DFT results

Calculations on neutral V<sub>Zr</sub> (site 4 of 4) in Zr<sub>4</sub>NbCN<sub>4</sub> in R3m, rhombohedral (30-atom supercell, elemental reference states) with r²SCAN yield a formation energy of 4.99 eV.
With SCAN+rVV10, we obtain for Y<sub>2</sub>TaPt<sub>9</sub> in P4/mmm, tetragonal a DOS within ~0.4 eV of E<sub>F</sub> of 0.368 states/eV per atom.
Calculations on a film, in (001) orientation, of AuAg<sub>4</sub> (approx. thickness: 10 Å, orientation: {100} (parent cubic basis), substitution: Li for outermost Ag) with HSE12+SOC yield an electron work function of 2.84 eV.
Calculations on the (010) surface of In2Au2Sn in P21/m (4.7 Å film) with HISS+SOC (remark: doubtful: it includes the strain energy of another functional's geometry) yield an E<sub>surf</sub> of 0.74 J/m^2.
Calculations on the (100) surface of CoPdNi in C2/m, monoclinic (slab thickness = 15.9 Å) with r²SCAN yield a mean NN distance of 2.453 Å, a vertical distance between the film's topmost and bottommost nuclei of 14.18 Å and a minimum distance between any two atoms of 2.289 Å.
With GGA-PBEsol, we obtain for the (010) surface of Y<sub>2</sub>CuTe in Cmcm, orthorhombic (slab thickness = 11.2 Å) an electron work function of 3.84 eV.
Calculations on P<sub>S</sub> (site 3 of 6) in Sb<sub>3</sub>AsS<sub>6</sub> in P2<sub>1</sub>/m, monoclinic (1 of 24 replaced) with r2SCAN+D3(BJ)-ATM yield a substitution energy E<sub>sub</sub> of 1.40 eV.
With N12, we obtain for a neutral Te-on-Zn antisite (site 2 of 2) in HgZnTe2 in C222 (24-atom cell, from the pure elements) (remark: doubtful: it includes the strain energy of another functional's geometry) a formation energy of 2.16 eV.
With r2SCAN+rVV10, we obtain for neutral Si<sub>i</sub> in ZnSiN<sub>2</sub> in R3m, rhombohedral (28-atom supercell, elemental reference states) (remark: doubtful: a label or description may not fit the structure that was computed) a formation energy of 3.46 eV.
Calculations on Hg substituting for In (site 3 of 6) in a sheet of In6Ga2TeSe7 (1 in 12) with BLYP yield an ionization potential (IP) of 5.32 eV.
Calculations on a two-dimensional (2D) nanosheet of InSbO<sub>3</sub> in R-3, rhombohedral (1L nanosheet) with r2SCAN+D3(BJ) yield an electron affinity (EA) of 2.00 eV.
With HSE, we obtain for La<sub>3</sub>Co<sub>2</sub>Si<sub>2</sub>N<sub>3</sub> in I4/mmm, tetragonal a theoretical band gap of 0.00 eV.
Calculations on the (001) surface of cubic ZrN (slab thickness = 20.5 Å) with WC yield a DOS within ~0.2 eV of E<sub>F</sub> of 0.347 states/eV per atom.
With TASK, we obtain for kesterite Cu2ZnGeS4 in I-4 a theoretical largest gap near E<sub>F</sub> of 1.432 eV and a theoretical electronic gap between occupied and empty levels of 1.432 eV. Experimentally, it has a band gap of 1.85 eV (kesterite, direct).
With TM, we obtain for Ca<sub>2</sub>MgRh<sub>2</sub> in P4/mbm, tetragonal (remark: doubtful: it includes the strain energy of another functional's geometry) an E<sub>form</sub> of -0.24 eV per atom.
With HSE, we obtain for In substituting for Nb in fergusonite YNbO4 in C2/c (1 in 4) a substitution energy E<sub>sub</sub> of 9.24 eV.
Calculations on the (001) surface of Cs<sub>2</sub>MgCl<sub>4</sub> in I4/mmm, tetragonal (slab thickness = 8.4 Å) with N12-SX yield a theoretical band gap of 5.55 eV.
With GGA-PBEsol, we obtain for the (100) surface of SrAuP in Immm (4.3 Å film) an E<sub>surf</sub> of 0.91 J/m^2.
With r2SCAN0, we obtain for MnSe in P4/nmm, tetragonal a theoretical largest gap near E<sub>F</sub> of 3.770 eV, a theoretical electronic gap between occupied and empty levels of 3.770 eV and a largest local magnetic moment (spin contribution) of 4.464 Bohr magnetons. In the lab, MnSe (NaCl type, Fm-3m) shows a band gap of 2.5 eV.
Calculations on Li<sub>6</sub>Ac<sub>2</sub>As<sub>3</sub>P in Cm, monoclinic with r2SCAN+D3(BJ)-ATM yield a volume of 19.8 Å³/atom.
With PET-OMat-S (machine-learned potential), we obtain for La<sub>Sr</sub> in SrCa<sub>2</sub>Cu<sub>2</sub> in P4/mbm, tetragonal (1 of 6 replaced) a substitution energy E<sub>sub</sub> of -0.02 eV.
With GGA-PBEsol, we obtain for the (001) surface of VGa2Al8 in P-1 (20.8 Å film) an E<sub>surf</sub> of 1.09 J/m^2.
With GGA-PBEsol, we obtain for Zr<sub>4</sub>Ti<sub>4</sub>CuAg<sub>3</sub> in I4mm, tetragonal a longitudinal acoustic velocity (polycrystalline average) of 4.944 km s⁻¹, an aggregate shear-wave velocity V<sub>S</sub> of 2.433 km s⁻¹ and a Debye characteristic temperature from elastic data of 309.8 K.
Calculations on the (010) surface of Y<sub>7</sub>Pt<sub>2</sub>Se<sub>2</sub> in Imm2, orthorhombic (slab thickness = 7.5 Å) with HSE (remark: doubtful: it includes the strain energy of another functional's geometry) yield an E<sub>surf</sub> of 1.48 J/m^2.
With mBEEF, we obtain for ScCrS3 in R-3 a largest local magnetic moment (spin contribution) of 3.038 Bohr magnetons.
Calculations on the (010) surface of ScInN<sub>2</sub> in Pmc2<sub>1</sub>, orthorhombic (slab thickness = 18.3 Å) with LAK yield an ionization potential (IP) of 5.35 eV.
With HSE, we obtain for the (100) surface of TaNiGa in I4mm, tetragonal (slab thickness = 11.4 Å) an electron work function of 4.03 eV.
Calculations on the (100) surface of NbMoGe<sub>4</sub> in C2/m, monoclinic (slab thickness = 12.5 Å) with r²SCAN yield a mean NN distance of 2.667 Å, a vertical distance between the film's topmost and bottommost nuclei of 10.86 Å and a minimum distance between any two atoms of 2.610 Å.
With GGA-PBEsol, we obtain for Hf5Ru4Co in P4/mmm a DOS within ~0.2 eV of E<sub>F</sub> of 0.412 states/eV per atom.
Calculations on Ba<sub>3</sub>InSb<sub>2</sub>O<sub>9</sub> in P-3m1, trigonal with GGA-PBEsol yield a DOS within ~0.4 eV of E<sub>F</sub> of 0.057 states/eV per atom.
Calculations on Se<sub>Cl</sub> (next to 2 Cd) in K<sub>2</sub>CdCl<sub>4</sub> in C2/m, monoclinic (1 of 16 replaced) with r2SCAN-L yield a net spin magnetisation per cell of 1.001 Bohr magnetons and a largest local magnetic moment (spin contribution) of 0.529 Bohr magnetons.
With r²SCAN, we obtain for the (100) surface of Cs<sub>2</sub>PtH<sub>4</sub> in P4<sub>2</sub>/mnm, tetragonal (slab thickness = 12.2 Å) an electron affinity (EA) of 1.00 eV.